niobium nitride (NbN) (I41md, no. 109), (110) surface plane, film thickness 7.2 Å by TPSS (remark: doubtful: it includes the strain energy of another functional's geometry) => specific surface energy 2.96 J/m²
ZrTe2 (P-3m1), sheet, 1 layer by LDA => work function φ 5.11 eV
lanthanum manganese silicide (LaMnSi2) (Cmcm, no. 63), (001) surface plane, film thickness 4.0 Å by r2SCAN+rVV10 => net magnetization 0.96 μ_B/atom
ScInO3 (R-3) by MACE-MPA-0 (machine-learned potential) => E_form -2.69 eV per atom
TiSe (P63/mmc), (10-10) surface, 5.8 Å film by rev-vdW-DF2 (remark: doubtful: it includes the strain energy of another functional's geometry) => specific surface energy 0.90 J/m²
NiCu6 (C2/m), (100) surface, 12.6 Å film by EAM (force field) => specific surface energy 2.22 J/m²
ordered Hg0.25Cd0.5Zn0.25O(11-20) surface (P3m1, no. 156), film thickness 3.5 Å by r2SCAN (remark: doubtful: it includes the strain energy of another functional's geometry) => specific surface energy 0.43 J/m²
hafnium zirconium titanium nitride (HfZrTiN3) (Imm2, no. 44), (010) surface plane, film thickness 8.9 Å by PBEsol => specific surface energy 1.61 J/m²
ordered CdS0.5Se0.5(11-20) surface (P3m1, no. 156), film thickness 8.6 Å by PBE => avg. NN distance r_NN 2.539 angstrom, separation of the film's two opposite outermost atomic planes 7.018 angstrom, shortest interatomic distance d_min 2.475 angstrom
ordered Sn0.125Ge0.125Si0.75O2 (C2/m, no. 12) by SevenNet-0 (machine-learned potential) => bulk modulus B_0 270 GPa
MoO3 (P4/nmm) by r2SCAN => E_form -2.04 eV per atom [observed: MoO3 (orthorhombic MoO3 type, Pnma): formation enthalpy = -180.3 kcal/mol, or -1.955 eV/atom (298 K)]
Al5GaP2As3Sb (Cm, no. 8), zinc replacing aluminum (next to 1 As, 1 P and 2 Sb), 10% Zn substitution by PBEsol => calculated gap between the highest occupied and lowest unoccupied levels 0.000 eV